Computed values

- monoclinic IrNiRe (P2_1/m): r2SCAN net spin moment 0.00 μB/atom
- triclinic TiFe2LiO6 (P1): r2SCAN+U net spin moment 0.10 μB/atom
- stannite Cu2CdSiTe4 (I-42m): r2SCAN net spin moment 0.00 μB/atom
- hexagonal CdRbAs (P6_3/mmc): r2SCAN+rVV10 net spin moment 0.00 μB/atom